When the reaction N2* → 2 N* on Si-terminated tetragonal WSi2(112) precovered with 14.5 Si per nm² (1.24 nm² cell) is calculated with optB88-vdW//rev-vdW-DF2 (remark: the same calculation in rev-vdW-DF2 missed its lab check on clean surfaces' barriers; the barrier may be far too high, as the path may not begin at the reactant's lowest pose; the search may have missed a lower arrangement of the layer), the activation energy of the reverse reaction from the separately adsorbed products is 4.05 eV, the energy of the activated complex relative to the reactant in the gas phase is 0.57 eV and the transition-state energy relative to that on the clean surface, both referenced to the gas phase is -0.32 eV. When gaseous MgCp(vinyl) (name: (cyclopentadienyl)(vinyl)magnesium) is calculated with ωB97X-D3(BJ), the ZPVE is 3.423 eV. When a W atom (bonded to 1 O at 2.17 Å and 10 W at 2.71 to 3.22 Å; bonded to the added O; 2.2 Å into the electrode from the electrode's outer plane) at interstitial O (2.5 Å into the electrode from the electrode's outer plane) in a stack of m-HfO2(010) sandwiched by W(110) electrodes is calculated with r2SCAN ΔSCF (remark: atoms' shifts narrowly missed their lab check; one small model of the interface), the W 4f7/2 XPS peak position in binding energy (EF = 0, calibrated to one measured peak) is 31.40 eV and the W 4f core-level shift (CLS) referenced to the mean binding energy within the electrode in the absence of the defect is 0.37 eV. We ran CCSD(T)//ωB97X-D3(BJ) on the gas-phase abstraction MoCl4 + SiCl3 → MoCl3 + SiCl4 (remark: the same calculation in ωB97M-V missed its lab check on transition metals' reaction enthalpies) and found that its H(products) − H(reactants) at 298 K is -134.4 kJ/mol. When polar o-Hf0.5Zr0.5O2 co-doped on the cation sublattice with Y (9.38%) and V (9.38%) (zero stress, single Hf13Zr13Y3V3O64 SQS cell, homogeneous polarization switching with polar and spacer layers interchanged) is calculated with HSE06 on r2SCAN+rVV10 geometries (remark: the polar phase is strongly distorted), the calculated VBM–CBM gap (at the transition state) is 3.5 eV. We ran harmonic transition-state theory on rev-vdW-DF2 on the reaction Hf(NH2)Cp2* → Hf(NH2)(Cp)* + (Cp)* on Hf/N-terminated HfN(100) (remark: this method missed its lab check on barriers) and found that its log10(kf/s⁻¹) at 200 °C is 11.5, its log10(kf/s⁻¹) at 300 °C is 11.7, its log10(kf/s⁻¹) at 400 °C is 11.9 and its log10 of the backward rate constant in site⁻¹ s⁻¹ at 300 °C and unit coverages is 7.3. We ran PBEsol on HSE06 geometries on aluminum on a lattice site complexed with sulfur on a lattice site (Al_Ge–S_Ge) in Ge (at the measured lattice, charge 0, spin 1/2, about C3v symmetry, nucleus: Ge with 4 Ge at 2.45 Å, 3.92 Å from the atom with the most spin, mean of 6 alike) (remark: the cell is far too small for this state; sensitive to the k-mesh; rough, as it's sensitive to the k-mesh; the isotropic part lacks core polarization) and found that its a_iso(⁷³Ge) is -17.3 MHz and its anisotropic ⁷³Ge hyperfine coupling constant b (A∥ = a + 2b) is -0.38 MHz. We ran DD-r2SCAN on an aluminum-on-zirconium substitution (Al_Zr) in HfZrO4 (No. 7) (total magnetic moment 2 μB for q = +1 and 1 μB for q = 0) (remark: the same atoms are lower as another defect; the host also self-traps holes; from an extrapolated curve; such barriers missed their lab check, and real ones can be far lower) and found that its classical hole trapping barrier from configuration-coordinate potential energy curves, defect charge 0 before capture is 0.02 eV and its activation barrier for capture of a hole at charge 0, Marcus model is 0.02 eV. We ran r2SCAN + one-dimensional multiphonon theory with HSE06 coupling on a copper-on-zinc substitution complexed with the hydrogen interstitial (Cu_Zn–H_i) in ZnO (total magnetic moment 1 μB for q = +1 and 0 μB for q = 0) (remark: other routes probably dominate; depends on where the coupling is taken; such values missed their lab check badly, and real capture can be far faster) and found that its direct non-radiative multiphonon capture cross-section for holes at 300 K, defect initially in charge state 0 is 8.4e-17 cm². We ran r2SCAN+rVV10 on the reaction Si-N + HBr → Si-Br + H-N of one molecule with one Si-N bond in non-crystalline Si4O5N2 (at one 1.75 Å Si–N bond selected for a low-energy product, attacked Si coordinated by 2 O and 2 N, leaving N by 3 Si at 88° and 137° to that bond) (remark: a learned potential made the glass) and found that its zero-point correction ΔE_ZPE for the intact molecule adjacent to the bond before reaction (vs. isolated molecule and pristine glass) is 0.06 eV, its zero-point energy correction to the transition-state energy relative to the free gas and the empty glass is -0.01 eV and its zero-point energy correction to the reaction energy (relative to the free gas and the empty glass) is 0.15 eV. We ran HSE06 on r2SCAN geometries on an In atom (bonded to 5 O; 2.67 Å from the defect) at an O vacancy holding two H (charge +2; as one H on metal and a hydroxyl; the missing O was bonded to 1 In and 2 Ga; nearest metals Ga at 1.9 Å, Ga at 2.2 Å, In at 2.8 Å, In at 3.4 Å and In at 3.5 Å) in amorphous In-Ga-Zn oxide (In:Ga:Zn = 3:1:1) (remark: such values missed their lab check, which had only other elements; a learned potential made the glass) and found that its quadrupole coupling constant C_Q of ¹¹⁵In is -290 MHz. We ran binary-encounter-Bethe (BEB) theory on G0W0 levels//ωB97X-D3(BJ) on gaseous TaF(OH) (name: fluoro(hydroxo)tantalum) (remark: not checked against measurements; a ground state's spin is unsure) and found that its 50 eV total electron ionisation (EI) cross-section is 8.57 Å², its 70 eV total electron ionisation (EI) cross-section is 9.05 Å², its 100 eV total electron ionisation (EI) cross-section is 8.91 Å², its 200 eV total electron ionisation (EI) cross-section is 7.32 Å², its 500 eV total electron ionisation (EI) cross-section is 4.47 Å² and its 1000 eV total electron ionisation (EI) cross-section is 2.75 Å². When a free-standing (001) slab of monoclinic (P21/c) Hf0.5Zr0.5O2 with 6 cation layers (Hf and Zr in alternate planes, 2×1 cell, bare, doped with 1 La for Hf and 1 F for O per 53 Å² cell, dopants in the middle layers) is calculated with r2SCAN on r2SCAN+rVV10 geometries (remark: not checked against measurements; its sign can depend on which middle layer the dopants took), the vacuum-level shift on doping at the face where the level was initially higher minus that at the face where it was initially lower is -0.04 eV. We ran HSE06 on Au on Si's site next to interstitial Na in diamond cubic Si (Fd-3m) (net spin 1 μB at charge +1 and 0 μB at charge 0) (remark: the spin is unsure; such values missed their lab check) and found that its PL FWHM (0 K, electron capture, initial charge +1) is 0.11 eV and its luminescence band width at 0 K for capture of a hole by the defect with charge 0 is 0.11 eV. We ran r2SCAN on an In atom (bonded to 5 O at 2.02 to 2.21 Å) in amorphous In-Zn-O with In:Zn = 5:1 (melt-quench model no. 7, without defects) (remark: such values missed their lab check, which had only other elements; a learned potential made the glass) and found that its quadrupole coupling constant C_Q of ¹¹⁵In is -135 MHz and its asymmetry ηQ of the quadrupole coupling tensor is 0.46. We ran HSE06 on Ga-Gd co-doped wurtzite AlN with 4.17% Ga and 4.17% Gd on the cation sites (fully relaxed, single Al44Ga2Gd2N48 SQS) and found that its static dielectric constant perpendicular to c at fixed strain is 8.18 and its static dielectric tensor component ε33 at fixed strain is 9.67. We ran rev-vdW-DF2 on substitutional Hf at a site 4.6 Å below the Mo(100) surface (remark: this method missed its lab check on pure metals) and found that its substitutional formation energy E_form (Hf supplied by solid hafnium, Mo removed to solid molybdenum) is -0.09 eV. When a polar Pca2_1 Hf0.5Zr0.5O2(001) slab between the (111) faces of two copper electrodes shorted together (8 cation planes thick, ordered alloy, fcc Cu strained to fit the film, abrupt single-domain model, polarization counted from cubic fluorite, polarized from bottom to top, with one O moved from the film's outermost layer into the electrode at the bottom interface, one per 79 Å², neutral cell) is calculated with r2SCAN+rVV10 (remark: not checked against measurements; the moved atom left the layer that it was put in), the defect-induced change in total Bader electron population of the bottom electrode's host atoms is 0.15, the Bader electron transfer from the defect to the top electrode atoms is -0.04, the Q_Bader (moved O) is -1.23 e and the penetration depth of the moved O into the electrode, measured from its first metal plane is -1.48 Å. When an O atom (bonded to 3 In and 1 Ga; 2.77 Å from the defect) at interstitial H (charge -1; as a hydroxyl; nearest metals Ga at 2.4 Å, In at 2.7 Å, In at 2.8 Å, Ga at 3.0 Å and Ga at 3.1 Å) in amorphous In-Ga-O with In:Ga = 1:1 is calculated with r2SCAN (remark: not checked against measurements; a learned potential made the glass; it may ionize in a larger cell; metals trap two of the electrons, and in HSE06 such forms are almost never as stable as charge +1; without the cell's charged background, about 0.2 eV higher per unit of positive charge; with the core hole its sign may differ), the O 1s binding energy shift in the initial-state approximation, relative to the O mean in the pristine film is -0.23 eV and the O 1s binding energy shift in the initial-state approximation, relative to the same atom without the defect is -0.03 eV. When an O atom (bonded to 1 In and 2 Ga; 3.45 Å from the defect) at an O vacancy (charge 0; the missing O was bonded to 1 In and 2 Ga; nearest metals In at 1.6 Å, Ga at 1.7 Å, Ga at 2.4 Å, Ga at 3.2 Å and Ga at 3.7 Å) in amorphous In-Ga oxide (In:Ga = 1:2) is calculated with r2SCAN (remark: such values missed their lab check; a learned potential made the glass), the C_Q (e²qQ/h) of ¹⁷O is 5.37 MHz and the asymmetry ηQ of the quadrupole coupling tensor is 0.18. We ran RPBE//rev-vdW-DF2 on the fragmentation of surface-bound Mo(NH2)(PF3) into surface-bound Mo(NH2) and PF3 on the (001) face of beta-Mo2N terminated by molybdenum and nitrogen (remark: this method puts whole depositions too far uphill) and found that its ΔEr (each adsorbed species calculated separately) is 0.51 eV. When an O atom (neighbours Ga at 1.88 Å (which has 5 O), Ga at 1.89 Å (3 O), Zn at 2.01 Å (4 O); 2.89 Å from the defect) at an O vacancy (charge +1; the missing O was bonded to 3 Ga; nearest metals Ga at 1.9 Å, Ga at 2.1 Å, Ga at 2.9 Å, Ga at 3.0 Å and Zn at 3.5 Å) in amorphous Ga-Zn-O with Ga:Zn = 5:1 is calculated with LAK on r2SCAN geometries (remark: a learned potential made the glass; this form is never the stable one in HSE06), the local s spin magnetization inside the PAW sphere is 0.006 electrons and the l = 1 projected spin population in the atom's PAW augmentation sphere is 0.060 electrons. When a nitrogen-on-carbon substitution complexed with a phosphorus-on-silicon substitution (N_C–P_Si) in 4H-SiC (4H polytype, charge 0, Cs symmetry, local vibrational mode: the 3rd highest of 3, mostly of atoms other than the defect's P and N, in a phonon gap) is calculated with PBEsol at r2SCAN's lattice (remark: its lab check passed, but had no case like this), the harmonic wavenumber ν̃ is 671 1/cm. When extra O atom at an interstitial site near the amorphous HfO2/amorphous InGa3Zn2O8 interface (0.1 Å past interface 2 into the amorphous HfO2, for q = +2 bound to 1 In + 2 O, for q = -2 bound to 2 Ga + 1 In + 1 Zn) is calculated with HSE06 (remark: one site in one model; the defect moves or rebonds away from this site; this method missed its lab check), the defect effective U parameter centered on charge state -1 is -1.29 eV. We ran optB88-vdW//rev-vdW-DF2 on the surface reaction CH3C(O)2CHC(CH3)O_ads → CH3C(O)2CHC(CH2)O_ads + H_ads on single-crystal Ir(100) (remark: not checked against measurements) and found that its ΔEr (each adsorbed species calculated separately) is -0.63 eV. We ran r2SCAN on interstitial N near the interface of HfO2/SiO2 on Si(001) (model 2) (0.3 Å into the amorphous SiO2 from interface 3, the second interface of SiO2 with HfO2, bonded to 1 Hf + 1 O + 1 Si at charge 0, bonded to 1 O + 2 Si at charge -1) (remark: one site in one model; shallow levels aren't counted; its depth differs with its charge) and found that its q for all EF within the Si band gap is -1 e. When GaN (P63mc) with Cl on 2.78% of the N sites (1.2×10²¹ cm⁻³) (periodic array of neutral dopants, at the undoped r2SCAN lattice, no spin-orbit coupling) is calculated with r2SCAN (remark: not checked against measurements), the number of free electrons donated by each dopant atom is 2. We ran r2SCAN+rVV10 on a C atom (in C4H10AlO; bonded to 3 H and C; one of 2 alike) of the adsorbed product of the step O-H* + AlMe2(OiPr) → O-AlMe(OiPr)* + CH4 on (001)-oriented anatase TiO2 after surface hydroxylation (4.7 × 10¹⁴ terminal OH groups/cm²) (adsorption density 0.78 nm⁻²) (remark: the real surface's full reconstruction is left out; the product may have lower forms) and found that its C–H bond length is 1.09 Å, its C-C bond distance is 1.52 Å and its perpendicular height above the outermost heavy atom of the adsorbate-free substrate is 3.1 Å. We ran r2SCAN+rVV10 on r2SCAN geometries on an extra Ir atom in phosphosilicate glass with one P to eight Si (Fermi level at mid-gap) (remark: not checked against measurements; the glass is a bond-switching model) and found that its equilibrium charge state is 0.00 e. We ran PBEsol on HSE06 geometries on a gallium-on-aluminum substitution complexed with the copper interstitial (Ga_Al–Cu_i) in alpha-Al2O3 (No. 167) (spin-1/2 center with charge 0 and roughly C3 symmetry) (remark: this charge is never the stable one) and found that its net unpaired spin on all aluminum atoms combined is 0.04 electrons, its net unpaired spin on all copper atoms combined is 0.16 electrons, its net unpaired spin on all gallium atoms combined is 0.29 electrons and its net unpaired spin on all oxygen atoms combined is 0.52 electrons. We ran HSE06 on N on O's site near the interface of amorphous HfO2 on amorphous InGaZn4O7 (0.8 Å into the amorphous InGaZn4O7 from interface 2, at a site bonded to 1 Hf + 1 In + 2 Zn) (remark: one site in one model; includes a wider rearrangement of the stack; not converged with the cell's size; this method missed its lab check) and found that its defect effective U parameter centered on charge state +4 is 1.23 eV, its defect effective U parameter centered on charge state +3 is -0.40 eV, its defect effective U parameter centered on charge state +2 is 0.25 eV and its defect effective U parameter centered on charge state +1 is 0.06 eV. When the reaction 1/14 Mo5Si3(s) + SiH2I2(g) → 5/14 MoSi2(s) + 1/2 SiI4(g) + H2(g) is calculated with r2SCAN+rVV10//rev-vdW-DF2 (remark: not checked against measurements), the reaction energy without zero-point or thermal corrections is -0.36 eV, the Gibbs free energy of reaction at 200 °C and 1 bar partial pressure of each gas is -0.52 eV, the Gibbs free energy of reaction at 300 °C and 1 bar partial pressure of each gas is -0.55 eV and the Gibbs free energy of reaction at 400 °C and 1 bar partial pressure of each gas is -0.58 eV.